Computed values

| Formula | Symmetry | System | Method | Remark | Result |
|---|---|---|---|---|---|
| TiSn7O16 | Immm | (100) surface, ending in 4 O over TiSn7O8 | DFT-r2SCAN | - | height of occupied surface states above the valence-band maximum (VBM) 0.57 eV; unoccupied surface-state depth (E_c − E_ss) 0.32 eV; direction-averaged surface stress (tensile positive) 0.7 N/m |
| sinoite (disilicon dinitride oxide) | - | H_i-Al_Si | DFT-r2SCAN | - | binding energy E_b for Al_Si^- + H_i^+ ⇌ (Al_Si–H_i)^0 (energy released on pairing) 1.22 eV; binding energy E_b for Al_Si^- + H_i^- ⇌ (Al_Si–H_i)^2- (energy released on pairing) -0.65 eV |
| Ba2InTaO6 | Fm-3m | F on O's site, in the growth that favours it most | r2SCAN with HSE06 band edges | further charges may be stable | ΔH_f (E_F = E_VBM + E_g/2) 0.43 eV |
| Ca6GaN5 | P63/mcm | point defect Ga_Ca | DFT-HSE06 | - | E(+/0) - E_VBM 1.60 eV; E_CBM - E(+/0) 0.03 eV |
| beta-barium orthotitanate | - | point defect La_Ba, 4e Wyckoff site, (x, y, z) = (0.03, -0.0, 0.3) | DFT-HSE06 | - | emission FWHM at room temperature for hole capture in charge state 0 0.79 eV |
| HoWB4 | Pbam | (010) surface, ending in B over B and Ho | DFT-r2SCAN | - | surface energy 2.8 J/m2 |
| AlB2-type tantalum diboride | P6/mmm | B–Ta exchange defect, charge: 0 | DFT-r2SCAN | - | defect formation energy E_form of a closely spaced antisite pair 8.44 eV |
| α-quartz germania | - | Al_i migration, +1 charge state | DFT-r2SCAN | - | ΔE_m for 3D migration 2.60 eV |
| TaW3 | Fm-3m | dilute Zr dopant | DFT-r2SCAN | it replaces Ta | ΔH_soln (at solute saturation) 0.90 eV; volume change of the host lattice 2.4 Å³ per solute atom |
| ZrNi4As2 | P42/mnm | (110) surface, ending in half a plane of Ni over Ni2As | DFT-r2SCAN | - | work function φ 4.6 eV |
| (100) KLi2BO3 surface | Pnma | K-terminated, with O beneath | DFT-r2SCAN | - | height of occupied surface states above the valence-band maximum (VBM) 0.26 eV; unoccupied surface-state depth (E_c − E_ss) 0.95 eV; direction-averaged surface stress (tensile positive) -0.2 N/m |
| (001) MnP-type zirconium monotelluride surface | - | Te-terminated, with Zr beneath | DFT-r2SCAN | - | direction-averaged surface stress (tensile positive) 0.2 N/m |
| Y5Ge0.75Ga2.25 | P63/mcm | disordered solid solution | DFT-r2SCAN | - | mixing energy -13.6 meV/atom; interaction parameter Ω -0.194 eV per shared site; net spin magnetic moment per atom 0.03 μB per atom; density ρ 5.23 g/cm^3; excess volume relative to Vegard's law -0.5 % |
| Hf0.519Sn0.481Se2 | P-3m1 | disordered solid solution | r2SCAN+rVV10 | - | mixing energy 41.2 meV/atom; interaction parameter Ω 0.496 eV per shared site; density ρ 6.54 g/cm^3; excess volume relative to Vegard's law 1.1 % |
| (100) La3Rh4Ga2Si2 surface | Immm | La3Rh4Ga2Si2-terminated, with La3Rh4Ga2Si2 beneath | DFT-r2SCAN | - | direction-averaged surface stress (tensile positive) 1.3 N/m |
| Sr2Ge2Se5 | P21/c | point defect F_Se, Wyckoff site 4e at 0.32, 0.51, 0.29, growth conditions giving the lowest defect formation energy | r2SCAN+rVV10 with HSE06 band edges | further charges may be stable | ΔH_f (E_F = E_VBM + E_g/2) 0.82 eV |